the gas-phase reaction SnMe3(O2CH) → SnHMe3 + CO2 by PBE0-D3(BJ) (remark: not checked against measurements) -> reaction enthalpy at 298 K 50.8 kJ/mol, ΔS of reaction at T = 298 K and p = 1 bar 133 J/(mol K)
bond scission of adsorbed Ru(OH) that gives RuO* and H* on ruthenium (10-15) by RPBE//rev-vdW-DF2 (remark: this method puts whole depositions too far uphill) -> reaction energy with each species adsorbed separately -0.47 eV
free-standing Al2O3(001) (θ parent phase, C2/m, thickness of 8 cation layers), hkl relative to a 11.8 Å × 2.9 Å × 5.6 Å cell, unpassivated by one-shot HSE06 on r2SCAN+rVV10 orbitals and geometries (remark: not checked against measurements) -> surface energy per unit area (mean of both faces) 1.9 J m-2, energy relative to the bulk α (corundum, R-3c) phase 298.7 meV per cation, energy of the crystal that it was cut from relative to the bulk α (corundum, R-3c) phase 45.1 meV per cation
the reaction CHOH* → CH* + OH* on Al/Co-terminated CoAl(110) by rev-vdW-DF2 (remark: this method missed its lab check) -> Ea from the adsorbed reactant 0.03 eV